First-principles data

formula; space group; method; remark; result
YScN2; P4/mmm; r2SCAN + spin-orbit coupling; The undoped crystal's own electrons and holes change the coefficient by 10 μV/K or more up to 10¹⁹ per cm³ at 600 K and up to 10¹⁹ at 900 K, and the second set's often at heavier doping and lower temperature too. Those values, of which some even have their sign reversed, hang on the gap, and on giving electrons and holes the same relaxation time. r2SCAN usually makes a gap too narrow. HSE06 gives these bands a gap of 0.97 eV; "intrinsic carrier concentration n_i at room temperature 5.8e+15 per cm³; intrinsic carrier concentration n_i at T = 600 K 1e+18 per cm³; intrinsic carrier concentration n_i at T = 900 K 7.6e+18 per cm³"
Rh3InSnSe2; R-3m; HSE06 + spin-orbit coupling; -; "intrinsic carrier concentration n_i at room temperature 3.9e+20 per cm³; intrinsic carrier concentration n_i at T = 600 K 4.4e+20 per cm³; intrinsic carrier concentration n_i at T = 900 K 5.3e+20 per cm³"
ordered Hg0.5Cd0.5O; R-3m, No. 166; r2SCAN + spin-orbit coupling; The undoped crystal's own electrons and holes change the coefficient by 10 μV/K or more up to 10¹⁹ per cm³ at 900 K, and the second set's often at heavier doping and lower temperature too. Those values hang on the gap, and on giving electrons and holes the same relaxation time. r2SCAN usually makes a gap too narrow. HSE06 gives these bands a gap of 1.96 eV; "intrinsic carrier concentration n_i at T = 600 K 1.2e+16 per cm³; intrinsic carrier concentration n_i at T = 900 K 4.9e+17 per cm³"
BaPt; P63/mmc; r2SCAN + spin-orbit coupling; The undoped crystal's own electrons and holes change the coefficient by 10 μV/K or more up to 10²¹ per cm³ at 300 K, up to 10²¹ at 600 K and up to 10²¹ at 900 K, and the second set's often at heavier doping and lower temperature too. Those values, of which some even have their sign reversed, hang on the overlap, and on giving electrons and holes the same relaxation time. HSE06 gives these bands no gap; "intrinsic carrier concentration n_i at room temperature 5.4e+20 per cm³; intrinsic carrier concentration n_i at T = 600 K 6.1e+20 per cm³; intrinsic carrier concentration n_i at T = 900 K 7.4e+20 per cm³"